Simulation summary

w-aluminum nitride, Cl substituting for N (Cl_N), total magnetic moment 1 μB for q = +1 and 0 μB for q = 0, metastable configuration at q = 0
functional: DD-r²SCAN
mass-weighted displacement ΔQ between the charge states (+1/0): 1.47 amu^½ Å
largest displacement of an atom between the charge states (+1/0): 0.14 Å

the gas-phase dissociative ionization e⁻ + Mo(CO)4(py) → Mo(CO)4 + pyridine⁺ + 2 e⁻, py: pyridine
functional: r²SCAN-D4//ωB97X-D3(BJ)
remark: not checked against measurements
thermochemical threshold energy at 0 K: 10.31 eV

monoclinic zirconia, Ru substituting for Zr (Ru_Zr), charge 0, spin 1, about C1 symmetry, nucleus: Ru with 6 O at 1.89 to 2.17 Å, part of the defect and with the most spin
functional: PBEsol on HSE06 geometries
remark: not checked against measurements
quadrupole coupling eQVzz/h of ¹⁰¹Ru: 163 MHz

tantalum arsenide (TaAs) (I4₁md), suspended (001)-oriented film, 2.34 nm in thickness,, asymmetric slab of 16 atomic layers, Ta-terminated top surface, T = 300 K, transport along the lower-conductivity in-plane <100> direction
functional: r2SCAN
remark: not checked against measurements; a lower magnetic state may have been missed; the relaxation wasn't fully converged; magnetic here, unlike the bulk, perhaps spuriously
ballistic conductance per width (Fermi level shifted by -0.2 eV): 8.32 G₀/nm
ballistic conductance per width (Fermi level shifted by -0.1 eV): 6.76 G₀/nm
ballistic conductance per width (Fermi level shifted by +0.1 eV): 4.68 G₀/nm
ballistic conductance per width (Fermi level shifted by +0.2 eV): 4.31 G₀/nm

amorphous multicomponent oxide with In, Ga and Zn cations in a mole ratio of 3:1:1, O atom (bonded to 2 In and 1 Zn; 3.57 Å from the defect) at an O vacancy holding one H (charge +1; as H on metal; the missing O was bonded to 1 In and 2 Ga; nearest metals Ga at 1.9 Å, Ga at 2.2 Å, In at 2.8 Å, In at 3.4 Å and In at 3.5 Å)
functional: r2SCAN
remark: not checked against measurements; a learned potential made the glass; without the cell's charged background, about 0.2 eV higher per unit of positive charge; with the core hole its sign may differ
initial-state O 1s binding-energy shift (relative to its element's mean in the defect-free film): -0.27 eV
initial-state O 1s binding-energy shift (relative to the same atom without the defect): -0.04 eV

amorphous multicomponent oxide with In, Ga and Zn cations in a mole ratio of 1:4:1, O atom (bonded to 1 In and 2 Ga; 2.59 Å from the defect) at an O vacancy holding one H (charge -1; as H on metal; the missing O was bonded to 1 In and 2 Ga; nearest metals In at 1.8 Å, Ga at 1.8 Å, Ga at 2.4 Å, Ga at 3.2 Å and Ga at 3.3 Å)
functional: HSE06 on r²SCAN geometries
remark: such values missed their lab check; a learned potential made the glass; metals trap two of the electrons, and in HSE06 such forms are almost never as stable as charge +1
quadrupole coupling C_Q of ¹⁷O: 6.09 MHz

amorphous In-Ga-Zn oxide (In:Ga:Zn = 1:1:4), Zn atom (bonded to 5 O; 3.63 Å from the defect) at an O vacancy holding one H (charge +1; as H on metal; the missing O was bonded to 1 Ga and 2 Zn; nearest metals Ga at 1.8 Å, Zn at 2.1 Å, Zn at 2.8 Å, Zn at 3.2 Å and Zn at 3.3 Å)
functional: HSE06 on r²SCAN geometries
remark: such values missed their lab check; a learned potential made the glass
quadrupole coupling C_Q of ⁶⁷Zn: -21.5 MHz

gaseous Zn(MeCp), name: (methylcyclopentadienyl)zinc
functional: G0W0@ωB97X-D3(BJ)//ωB97X-D3(BJ)
remark: not checked against measurements
binding energy of occupied level 1 (counted from the highest, with levels of like energy grouped): 7.7 eV
binding energy of occupied level 2 (counted from the highest, with levels of like energy grouped): 8.3 eV
binding energy of occupied level 3 (counted from the highest, with levels of like energy grouped): 8.5 eV
binding energy of occupied level 4 (counted from the highest, with levels of like energy grouped): 12.4 eV
binding energy of occupied level 5 (counted from the highest, with levels of like energy grouped): 12.7 eV
binding energy of occupied level 6 (counted from the highest, with levels of like energy grouped): 13.4 eV

reaction Si₂H₆* → 2 SiH₃* on Si-terminated tetragonal MoSi₂(112) precovered with 4.8 Cl per nm², simulation cell of 1.24 nm² in the surface plane
functional: harmonic transition-state theory on RPBE//rev-vdW-DF2
remark: the surface itself rearranges; the layer rearranges into a higher form than its reference, and a lower one may exist; DFT didn't follow the whole path; further bonds break past the saddle; the reactant is unbound in this method, so this means little
log10 of the forward rate constant in s⁻¹ (200 °C): -3.7
log10 of the forward rate constant in s⁻¹ (300 °C): -1.1
log10 of the forward rate constant in s⁻¹ (400 °C): 0.8

a-InZnO (In:Zn = 1:2), O atom (bonded to 3 In and 1 Zn; to 3 In and 2 Zn without the defect; 3.27 Å from the defect) at interstitial H (charge -1; as H on metal; nearest metals Zn at 1.7 Å, In at 2.0 Å, Zn at 2.7 Å, In at 2.8 Å and Zn at 2.9 Å)
functional: r2SCAN
remark: such values missed their lab check; a learned potential made the glass; usually not the lowest form at this charge; includes a lasting rearrangement of the glass
quadrupole coupling C_Q of ¹⁷O: 2.35 MHz
field-gradient asymmetry η: 0.20

adsorbed SiH₂Cl on the Si-terminated (101̄2) surface of TaSi₂ at a preadsorbed Si coverage of 11.8 atoms nm⁻², simulation cell of 1.53 nm² in the surface plane
functional: RPBE//rev-vdW-DF2
remark: the same calculation in rev-vdW-DF2 missed its lab check on clean surfaces
formation energy (against SiH4(g), HCl(g) and H2(g)): -1.11 eV
change in adsorption energy from the clean surface (positive if weaker): -0.12 eV

gaseous Ni(C2H4)(CO), name: carbonyl(ethylene)nickel
functional: B2GP-PLYP-D3(BJ)//ωB97X-D3(BJ)
remark: not checked against measurements; the double hybrid and the other functionals disagree; spin-contaminated; this method's vertical and adiabatic electronic energies are in an impossible order, so at least one is poor
adiabatic electron affinity: -1.23 eV

B4 zinc oxide, Te substituting for O (Te_O), spin magnetic moments of 1 and 0 μB in charge states +1 and 0, respectively
functional: HISS
mass-weighted displacement ΔQ between the charge states (+1/0): 2.69 amu^½ Å
largest displacement of an atom between the charge states (+1/0): 0.23 Å

Si-Si scission by HF(aq) (Si model cluster: SiH₂(SiH₃)-SiH₃), associative pathway, 2 additional explicit waters, etchant concentration 1 mol/L
functional: r²SCAN-D4/SMD//B3LYP-D4
remark: this method missed its lab check; the change with temperature is unreliable
log10 of the Eyring rate per bond in s⁻¹ (80 °C, 1 mol/L of etchant): -5.6

TiC (Fm-3m), interstitial I, most stable site, I takes a site of C and pushes that atom out, I next to 6 Ti and 13 C, host C displaced off the lattice sites, I taken from HI with release of H2
functional: RPBE on rescaled r²SCAN geometries
remark: not checked against measurements; the small cell strains the interstitial, raising its energy
solution energy (without zero-point energy): 9.45 eV
solution energy (with zero-point energy from r2SCAN): 9.49 eV

amorphous multicomponent oxide with In, Ga and Zn cations in a mole ratio of 1:3:6, O atom (bonded to 2 Ga and 2 Zn; 2.73 Å from the defect) at an O vacancy (charge +2; the missing O was bonded to 1 Ga and 3 Zn; nearest metals Zn at 2.3 Å, Zn at 2.5 Å, Zn at 2.6 Å, Ga at 2.8 Å and Zn at 3.2 Å)
functional: HSE06 on r²SCAN geometries
remark: such values missed their lab check; a learned potential made the glass; includes a lasting rearrangement of the glass
quadrupole coupling C_Q of ¹⁷O: 4.03 MHz

monoclinic hafnium oxide (P2₁/c), Nb-Si pair (Nb_Hf–Si_Hf), charge -1, spin 1, about C1 symmetry, nucleus: O with 3 Hf at 2.11 to 2.24 Å and 1 Nb at 2.22 Å, 2.22 Å from the atom with the most spin
functional: r²SCAN on HSE06 geometries
quadrupole coupling eQVzz/h of ¹⁷O: -0.77 MHz
net spin on the atom (in its Voronoi cell): 0.067 electrons

near-interfacial oxygen vacancy in the HfO₂/Si(001) system, 1.0 Å into the amorphous HfO2 from interface 2, the lower (001) face of Si against HfO2, total charge 0, reaction: the O vacancy + H2 → 2 H on its cations
functional: HSE06
remark: one path at one site in one model; the H2 is bound to the site; may include a change elsewhere in the stack; not checked against measurements
energy of the initial state relative to the neutral site alone and H2 in the gas: 0.68 eV
energy of the transition state relative to the neutral site alone and H2 in the gas: 0.76 eV
energy of the final state relative to the neutral site alone and H2 in the gas: -0.59 eV

a-InGaO (In:Ga = 1:5), Ga atom (with a share of the trapped electrons; neighbours O at 1.85, 1.92 and 1.94 Å; nearest metal Ga at 2.47 Å; 3.11 Å from the defect) at interstitial H (charge -1; as a hydroxyl; nearest metals Ga at 2.6 Å, In at 2.7 Å, Ga at 2.8 Å, Ga at 3.1 Å and Ga at 3.2 Å)
functional: r2SCAN
remark: not checked against measurements; a learned potential made the glass; metals trap two of the electrons, and in HSE06 such forms are almost never as stable as charge +1; includes a lasting rearrangement of the glass; without the cell's charged background, about 0.2 eV higher per unit of positive charge; with the core hole its sign may differ
initial-state Ga 1s binding-energy shift (relative to its element's mean in the defect-free film): -0.03 eV
initial-state Ga 1s binding-energy shift (relative to the same atom without the defect): 0.47 eV

Si–Si bond oxidation in Si(SiH₃)₂F-SiH₃ (Si cluster model) by aqueous ClO⁻, 3 extra explicit H2O, [etchant] = 1 M, multistep oxidation pathway
functional: ωB97M-V/C-PCM//B3LYP-D4
remark: this method missed its lab check; no saddle was found, so a constrained structure stands in for it
Gibbs energy of the first transition state relative to the separated reactants (Si-O forms, 25 °C): 30.6 kJ/mol

interstitial H near the nitrided SiO₂/4H-SiC(112̄0) interface, on the a-SiO₂ side, 2.3 Å from interface 1, bonds: 1 N at charge +1, 1 Si at charge -1
functional: r2SCAN
remark: one site in one model; shallow levels aren't counted; its depth differs with its charge
stable charge with the Fermi level at the VBM of 4H-SiC: 1 e
stable charge with the Fermi level at the CBM of 4H-SiC: -1 e

Ba,Nb-codoped polar orthorhombic HfO₂ (Pca2₁) with 6.25% Ba and 12.5% Nb on the cation sites, no applied stress, one quasirandom Hf₂₆Nb₄Ba₂O₆₄ supercell, single-domain homogeneous reversal, Pbcm-mediated, O crossing from one side of the cation planes to the other
functional: LDA
remark: the same calculation in r2SCAN+rVV10 missed its lab check; real films switch at far lower fields
intrinsic coercive field from the path's steepest slope (forward): 15.6 MV/cm
intrinsic coercive field from the path's steepest slope (backward): 16.4 MV/cm

a-GaZnO (Ga:Zn = 5:1), Ga atom (bonded to 4 O; 3.86 Å from the defect) at interstitial H (charge -1; as H on metal; nearest metals Ga at 1.6 Å, Zn at 2.0 Å, Ga at 3.1 Å, Zn at 3.1 Å and Zn at 3.2 Å)
functional: LAK on r²SCAN geometries
remark: such values missed their lab check; a learned potential made the glass; usually not the lowest form at this charge; includes a lasting rearrangement of the glass
quadrupole coupling C_Q of ⁷¹Ga: 22.8 MHz

CH₃CHCH₃ adsorbed on the (010) surface of NiSi with mixed Ni/Si termination (lattice parameters b < a < c)
functional: rev-vdW-DF2
shortest bond from adsorbate C to surface Si: 1.94 Å
C-C bond length within the adsorbate: 1.53 Å